Simulation summary

Formula & Space group & Case & Method & Remark & Result \\
\hline
GePd$_{3}$Pt$_{3}$Si$_{2}$ & Amm2, no. 38 & +1.2% (001) biaxial strain & revPBE & - & N(E) within ~0.2 eV of E$_{F}$ 0.198 states/eV per atom \\
Ga3AlN2As2 & P3m1 & - & GGA-PBEsol & - & N(E) within ~0.2 eV of E$_{F}$ 0.126 states/eV per atom \\
gallium antimonide (GaSb) & I$\bar{4}$m2, no. 119 & -1.5% [110] uniaxial strain & LDA & - & N(E) within ~0.2 eV of E$_{F}$ 0.380 states/eV per atom; ⟨v$_{F}$⟩ 12.22 10⁵ m/s; axial stress under uniaxial loading (tensile positive) -1.840 GPa \\
MoN$_{5}$W$_{4}$ & P$\bar{6}$m2, no. 187 & +2% [0001] uniaxial strain & GGA-PBEsol & - & N(E) within ~0.2 eV of E$_{F}$ 0.568 states/eV per atom; E(ε) − E(0) 6.969 meV per atom; axial stress under uniaxial loading (tensile positive) 11.10 GPa \\
HfN$_{2}$Nb & P$\bar{6}$m2, no. 187 & in the TiNbN$_{2}$ lattice & GGA-PBE & - & N(E) within ~0.2 eV of E$_{F}$ 0.336 states/eV per atom; ⟨v$_{F}$⟩ 3.888 10⁵ m/s \\
Cu$_{3}$Ir & Cmmm, no. 65 & - & LDA & - & N(E) within ~0.2 eV of E$_{F}$ 0.557 states/eV per atom; ⟨v$_{F}$⟩ 5.122 10⁵ m/s \\
MoRuV$_{2}$ & Fm$\bar{3}$m, no. 225 & at 3 GPa & r²SCAN & - & N(E) within ~0.2 eV of E$_{F}$ 0.425 states/eV per atom \\
C15 TaV$_{2}$ & - & +0.75% [001] uniaxial strain & GGA-PBE & doubtful: the average over energy may be far from the value at the Fermi level itself, and can even change the other way & N(E) within ~0.2 eV of E$_{F}$ 1.363 states/eV per atom \\
CuO & P42/mnm & - & LDA & - & N(E) within ~0.2 eV of E$_{F}$ 0.965 states/eV per atom \\
AgMg$_{2}$Pd & P4/mmm, no. 123 & +1.2% (110) biaxial strain & GGA-PBE & - & N(E) within ~0.2 eV of E$_{F}$ 0.354 states/eV per atom; ⟨v$_{F}$⟩ 9.478 10⁵ m/s; E(ε) − E(0) 1.815 meV per atom; average in-plane normal stress (+ tensile, − compressive) 1.447 GPa \\
Si$_{7}$Sn & P3m1, no. 156 & +1% (0001) biaxial strain & GGA-PBEsol & - & N(E) within ~0.2 eV of E$_{F}$ 0.092 states/eV per atom; E(ε) − E(0) 2.395 meV per atom; average in-plane normal stress (+ tensile, − compressive) 1.835 GPa \\
Nb4TaN5 & R-3m & - & GGA-PBE & - & N(E) within ~0.2 eV of E$_{F}$ 0.479 states/eV per atom \\